At the the study of a defect in DD-RSH-CAM (on r2SCAN's structures) level, the H interstitial (Hᵢ) in monoclinic calcium gallate (P2₁/m, monoclinic) shows a donor level below the conduction-band bottom, by DD-RSH-CAM of 1.21 eV, a defect's acceptor level by DD-RSH-CAM, above the valence-band top of 5.54 eV and a defect's deepest level by DD-RSH-CAM, from the nearer band edge of 1.21 eV.